First-principles data

PBE0-D3(BJ)//ωB97X-D3(BJ) run on electron-impact ion-pair formation from gas-phase Hf(NH₂) giving Hf⁺ + NH₂⁻ (remark: not checked against measurements; an atom's spin-orbit lowering may be too small) finished: thermochemical threshold at 0 K = 10.40 eV
r2SCAN-D4//ωB97X-D3(BJ) run on gas-phase dissociative ionization e⁻ + InMe3(PH3) → InMe3⁺ + PH3 + 2 e⁻ (remark: not checked against measurements) finished: thermochemical threshold at 0 K = 8.10 eV
B2GP-PLYP-D3(BJ)//ωB97X-D3(BJ) run on gas-phase dissociative ionization e⁻ + Ti(MeCp)Cl3 → TiCl3⁺ + MeCp + 2 e⁻ (remark: not checked against measurements) finished: thermochemical threshold at 0 K = 12.33 eV
B2GP-PLYP-D3(BJ)//ωB97X-D3(BJ) run on H-loss channel forming ReH⁻ in DEA to gaseous ReH₂ (remark: not checked against measurements; a ground state's spin is unsure) finished: thermochemical threshold at 0 K = 1.77 eV
B2GP-PLYP-D3(BJ)//ωB97X-D3(BJ) run on gas-phase ion-pair formation e⁻ + SiF3(OiPr) → SiF2(OiPr)⁺ + F⁻ + e⁻ (remark: not checked against measurements) finished: thermochemical threshold at 0 K = 11.15 eV
CCSD(T)//ωB97X-D3(BJ) run on the gas-phase dissociative electron attachment e⁻ + GeCl3I → GeCl3⁻ + I (remark: not checked against measurements) finished: thermochemical threshold at 0 K = -1.31 eV
PBE0-D3(BJ)//ωB97X-D3(BJ) run on the gas-phase ion-pair formation e⁻ + Zr(NH2)(NMe2) → Zr(NH2)⁺ + NMe2⁻ + e⁻ (remark: not checked against measurements; a ground state's spin is unsure) finished: thermochemical threshold at 0 K = 9.32 eV
ωB97M-V//ωB97X-D3(BJ) run on gas-phase dissociative electron attachment e⁻ + ScH(vinyl)2 → Sc(vinyl)2 + H⁻ (remark: not checked against measurements) finished: thermochemical threshold at 0 K = 2.44 eV